Calculated properties

ωB97X-D3(BJ) gives the reactant complex of the gas-phase protolysis WBr4F + HF → WBr3F2 + HBr (doublet) a tungsten–bromine distance for the bond that the reaction cleaves of 2.50 angstrom, a W-Br MBO (bond broken on reaction) of 0.93, a hydrogen–fluorine distance for the bond that the reaction cleaves of 0.95 angstrom, a H-F MBO (bond broken on reaction) of 0.89, a tungsten–fluorine distance for the bond that the reaction forms of 2.42 angstrom and a Mayer bond order of the new W–F bond made by the reaction of 0.21.
ωB97X-D3(BJ) gives the post-reaction complex for the gas-phase ligand metathesis WBr5 + AlH(CH3)2 → WHBr4 + Al(CH3)2Br (multiplicity: doublet) a tungsten–bromine distance for the bond that the reaction cleaves of 2.62 angstrom, a W-Br MBO (bond broken on reaction) of 0.63, an aluminum–hydrogen distance for the bond that the reaction cleaves of 3.25 angstrom, an Al-H MBO (bond broken on reaction) of 0.00, a tungsten–hydrogen distance for the bond that the reaction forms of 1.69 angstrom and a Mayer bond order of the new W–H bond made by the reaction of 0.91.